We ran PBE0-D3(BJ)/SMD//B3LYP-D4 on peracetic acid (PAA) oxidation of the Si–Si bond of the Si model cluster SiH2(OH)–SiH(SiH3)2 in aqueous solution (3 further explicit waters, etchant at 1 mol/L, multistep oxidation) (remark: this method missed its lab check) and found that its activation free energy at 25 °C (largest rise from the reactants or any earlier minimum) is 72.8 kJ mol⁻¹ and its per-bond log10 TST rate (rate in s⁻¹) for 1 M etchant at T = 25 °C is 0.0. We ran r2SCAN-D4//ωB97X-D3(BJ) on the gas-phase dissociative ionization e⁻ + GaCpMe2 → GaCpMe⁺ + CH3 + 2 e⁻ (remark: not checked against measurements) and found that its 0 K thermochemical threshold energy is 8.37 eV. When wurtzite Al0.75Sc0.25N with Zr on 6.25% of the cation sites and compensating vacancies on 2.08% of the cation sites (stress-free, one quasi-random Al32Sc12Zr3N48 cell) is calculated with r2SCAN+rVV10, the Bader charge of Al (average) is 2.50 e, the Bader charge of Sc (average) is 1.89 e, the Bader charge of Zr (average) is 2.32 e and the Bader charge of N (average) is -2.28 e. When a regular Si-O bond near the interface of Al2O3 on Si(001) (0.0 Å into the Si from interface 1, the upper (001) face of Si against Al2O3, total charge 0, reaction: Si-O + H2O → Si-OH + H-O) is calculated with HSE06 + transition-state theory with a kT/h prefactor (remark: one path at one site in one model; the bonds that change differ from those named; not checked against measurements), the log10 of the ZPE-corrected forward rate constant in s⁻¹ at 125 °C is -13.6, the log10 of the ZPE-corrected forward rate constant in s⁻¹ at 400 °C is -2.5, the log10 k_−1 (k_−1 in s⁻¹, reverse step, ZPE-corrected) at 125 °C is 1.6 and the log10 k_−1 (k_−1 in s⁻¹, reverse step, ZPE-corrected) at 400 °C is 6.5. We ran HSE06 ΔSCF on a Si atom (bonded to 1 H at 1.48 Å, 1 O at 1.65 Å and 2 Si at 2.32 Å; 0.7 Å into the Si from the interface) in a stack of HfSiO4/Si(001) (remark: atoms' shifts narrowly missed their lab check; one small model of the interface; the frozen core made Si's shifts 12% too large in test molecules) and found that its Si 2p core-electron binding energy shift (ΔCEBE), with the average inside the silicon set to zero is 0.83 eV. We ran r2SCAN meta-GGA on an In atom (bonded to 5 O; 3.44 Å from the defect) at an O vacancy (charge 0; the missing O was bonded to 1 In, 1 Ga and 1 Zn; nearest metals In at 1.4 Å, Zn at 1.9 Å, Zn at 2.7 Å, Ga at 3.1 Å and In at 3.4 Å) in a-In–Ga–Zn–O with cation ratio In:Ga:Zn = 4:2:3 (remark: not checked against measurements; a learned potential made the glass; with the core hole its sign may differ) and found that its initial-state In 1s core-level binding energy shift relative to the In average in the defect-free film is 0.12 eV and its defect-induced initial-state shift in the In 1s binding energy of the same atom is -0.08 eV. When AlClI2 on Al/Sc-terminated Al3Sc(111) is calculated with rev-vdW-DF2, the ΔE_ZPE upon adsorption is 0 eV, the adsorbate net charge from Bader charge analysis is -0.93 e, the change in work function due to adsorption of one adsorbate per 1.16 nm² is 0.23 eV and the highest harmonic vibrational frequency of the adsorbate is 404 cm^-1. We ran r2SCAN meta-GGA on an In atom (bonded to 5 O at 2.08 to 2.17 Å) in a-In–Ga–Zn–O with cation ratio In:Ga:Zn = 2:1:1 (defect-free, quenched sample 1) (remark: such values missed their lab check, which had only other elements; a learned potential made the glass) and found that its ¹¹⁵In quadrupolar coupling constant C_Q is 126 MHz and its quadrupole asymmetry parameter η is 0.70. We ran r2SCAN-D4/SMD//B3LYP-D4 on the reaction of HF(aq) with the low-k SiOCH model cluster Si(OSiH3)(OH)2-CH3 that cleaves the Si–C bond (3 further explicit waters, etchant at 1 mol/L, associative path) (remark: this method missed its lab check) and found that its activation free energy at 25 °C (largest rise from the reactants or any earlier minimum) is 146.2 kJ mol⁻¹ and its per-bond log10 TST rate (rate in s⁻¹) for 1 M etchant at T = 25 °C is -12.8. We ran LAK on r2SCAN geometries on an In atom (bonded to 5 O at 2.09 to 2.12 Å) in amorphous InGaZnO4 of low density (4.75 g/cm³) (defect-free, quenched sample 8) (remark: such values missed their lab check, which had only other elements; a learned potential made the glass) and found that its ¹¹⁵In quadrupolar coupling constant C_Q is 235 MHz. When the gas-phase electron–BiBr3 collision process yielding the BiBr2⁺ fragment ion, a neutral Br atom and 2 free electrons is calculated with B2GP-PLYP-D3(BJ)//ωB97X-D3(BJ) (remark: not checked against measurements), the 0 K thermochemical threshold energy is 10.60 eV. We ran DLPNO-CCSD(T)/CBS//B3LYP-D4 plus ωB97M-V/SMD solvation with no outer waters and a literature proton hydration energy on H⁺ release from aqueous [Ag(NH2OH)(H2O)3]⁺ yielding dissolved [Ag(NH2OH)(OH)] plus 2 H2O (ligand, in any protonation state: hydroxylamine) (remark: the same calculation in ωB97M-V/SMD missed its lab check; the method's mean absolute error on like measurements is 4.4 log units) and found that its acid dissociation constant (pKa) at 25 °C is 8.0. We ran rev-vdW-DF2 on CHNH2* dissociation to CNH2* + H* over Si-terminated HfSi(210) (lattice constants b < c < a) and found that its length of the breaking C-H bond in the transition state is 1.72 Å, its TS imaginary mode frequency with a frozen slab (absolute value) is 970 cm^-1, its total net Bader charge of the adsorbed species in the TS geometry is -1.43 e and its zero-point energy correction to the forward activation energy is -0.15 eV. We ran transition-state theory on optB88-vdW//r2SCAN+rVV10 on the reaction Ru(dmbd)(CO)3 → Ru(CO)3* + dmbd* (Ru(dmbd)(CO)3 = tricarbonyl(2,3-dimethylbutadiene)ruthenium) at a full inhibitor layer of pyridine (bound by pyridine → C5H4N* + ½ H2; 4.5 per nm²) on clean TiN (100) facet (1.78 nm² cell, gas at 10 Pa) (remark: not checked against measurements; from a constrained structure, not a true saddle; its electronic state is in doubt; the final products' energy is unknown; with estimated vibrations) and found that its lg(r_net / s⁻¹) per site, competing pathways excluded, T = 150 °C is -67.4, its lg(r_net / s⁻¹) per site, competing pathways excluded, T = 250 °C is -55.2 and its lg(r_net / s⁻¹) per site, competing pathways excluded, T = 350 °C is -46.9. When AlMe2(OiPr) adsorbed on Si0.5Ge0.5(100)-(2×1), with one H on each dimer atom (coverage 0.82 per nm², intact) is calculated with r2SCAN+rVV10 (remark: not checked against measurements; one random arrangement of the alloy; counts from the monomer, though the vapour can be largely dimers; at best metastable, as a reacted form is lower in r2SCAN+rVV10), the adsorption energy (negative if bound) is -0.60 eV. When gaseous LaH3 (name: lanthanum trihydride) is calculated with binary-encounter-Bethe (BEB) theory on Hartree-Fock orbitals with an ωB97M-V threshold (remark: not checked against measurements; Hartree-Fock's electronic state may differ from DFT's), the electron-impact ionization rate constant (Maxwellian EEDF, Te = 2 eV) is 7.8e-16 m³/s, the electron-impact ionization rate constant (Maxwellian EEDF, Te = 3 eV) is 4.8e-15 m³/s, the electron-impact ionization rate constant (Maxwellian EEDF, Te = 5 eV) is 2.3e-14 m³/s and the electron-impact ionization rate constant (Maxwellian EEDF, Te = 10 eV) is 8.5e-14 m³/s.